Computed values

Calculations on Ba3SiO (space group Imma) with MACE-MPA-0+D3(BJ) (machine-learned potential) yield a minimum optical phonon frequency ω_min at the Γ point (imaginary modes negative) of -30.89 cm⁻¹.
Calculations on Nb2Sn3Ge (space group Fdd2, #43) with PET-MAD-S 1.6 (machine-learned potential) yield a minimum optical phonon frequency ω_min at the Γ point (imaginary modes negative) of 51.82 cm⁻¹.
Calculations on SrMg2Bi2O8 (space group R-3, #148) with MACE-MPA-0 (machine-learned potential) yield a minimum optical phonon frequency ω_min at the Γ point (imaginary modes negative) of -104.0 cm⁻¹.
With HSEsol, we obtain for AgAuNiSn (space group P3m1, #156) a minimum optical phonon frequency ω_min at the Γ point (imaginary modes negative) of 53.79 cm⁻¹.
With HSE06, we obtain for Ni2AuCuSn4 (space group P-3m1, #164) a minimum optical phonon frequency ω_min at the Γ point (imaginary modes negative) of 64.94 cm⁻¹.
Calculations on LiZn5Ga4 (space group R-3m, #166) with PBEsol (remark: doubtful: it relaxed to a cell whose proportions differ from the given one's by over 8%) yield a minimum optical phonon frequency ω_min at the Γ point (imaginary modes negative) of 24.72 cm⁻¹.
Calculations on VCu6In (space group P4/mmm) with PBEsol (remark: not the ground state) yield a minimum optical phonon frequency ω_min at the Γ point (imaginary modes negative) of 92.67 cm⁻¹.
With PBEsol, we obtain for LuHOSe (space group P21/m, #11) a minimum optical phonon frequency ω_min at the Γ point (imaginary modes negative) of 69.64 cm⁻¹, an ε∞ (isotropic average) of 5.846 and a mean long-wavelength refractive index of 2.418.
With PBEsol, we obtain for Gd3Cd7 (space group Cmmm, #65) a minimum optical phonon frequency ω_min at the Γ point (imaginary modes negative) of 44.90 cm⁻¹.
Calculations on Al8GaSi (space group P1) with PET-OMAD-S (machine-learned potential) (remark: doubtful) yield a minimum optical phonon frequency ω_min at the Γ point (imaginary modes negative) of 104.2 cm⁻¹.
Calculations on Fe2Pd8Ru (space group C2/m, #12) with MACE-MPA-0 (machine-learned potential) yield a minimum optical phonon frequency ω_min at the Γ point (imaginary modes negative) of 89.03 cm⁻¹.
Calculations on C10H14FeN4O12 (space group P-1, #2) (under an applied pressure of 4 GPa) with rVV10 yield a minimum optical phonon frequency ω_min at the Γ point (imaginary modes negative) of 67.09 cm⁻¹.
With PET-OMAD-S (machine-learned potential), we obtain for Sc5PdZn4 (space group P4/mmm, #123) a minimum optical phonon frequency ω_min at the Γ point (imaginary modes negative) of 64.80 cm⁻¹.
With PET-MAD-S 1.6 (machine-learned potential), we obtain for InB4N5 (space group Imm2, #44) a minimum optical phonon frequency ω_min at the Γ point (imaginary modes negative) of 157.6 cm⁻¹.
Calculations on PuIr3B2 (space group P6/mmm, #191) with LDA yield a minimum optical phonon frequency ω_min at the Γ point (imaginary modes negative) of 86.78 cm⁻¹.
With LDA, we obtain for MnRhNiAl (space group Pmmm, #47) a minimum optical phonon frequency ω_min at the Γ point (imaginary modes negative) of 167.9 cm⁻¹.
With PET-OMAD-S (machine-learned potential), we obtain for Mg4GaSn5 (space group P4/mmm) a minimum optical phonon frequency ω_min at the Γ point (imaginary modes negative) of 20.19 cm⁻¹.
Calculations on MgSc2Fe (space group P4/mmm, #123) (+2% biaxial strain parallel to (001)) with r²SCAN yield a minimum optical phonon frequency ω_min at the Γ point (imaginary modes negative) of 136.6 cm⁻¹.
Calculations on Sc12AlSn3 (space group P4/mmm) with MACE-MPA-0 (machine-learned potential) yield a minimum optical phonon frequency ω_min at the Γ point (imaginary modes negative) of 57.69 cm⁻¹.
Calculations on Ti3Pt (space group Pm-3m, #221) with PBEsol yield a minimum optical phonon frequency ω_min at the Γ point (imaginary modes negative) of 104.8 cm⁻¹.
With EAM (force field), we obtain for Pd2Pt13 (space group P-1, #2) a minimum optical phonon frequency ω_min at the Γ point (imaginary modes negative) of 72.17 cm⁻¹.
Calculations on neptunyl difluoride (space group R-3m, #166) with BEEF-vdW yield a minimum optical phonon frequency ω_min at the Γ point (imaginary modes negative) of 68.53 cm⁻¹.
Calculations on Sn5S2Te3 (space group R-3m, #166) with PET-OMAD-S (machine-learned potential) yield a minimum optical phonon frequency ω_min at the Γ point (imaginary modes negative) of 22.04 cm⁻¹.
With PBEsol, we obtain for Mn2GeSn (space group P4/mmm, #123) (remark: not the ground state) a minimum optical phonon frequency ω_min at the Γ point (imaginary modes negative) of -240.1 cm⁻¹.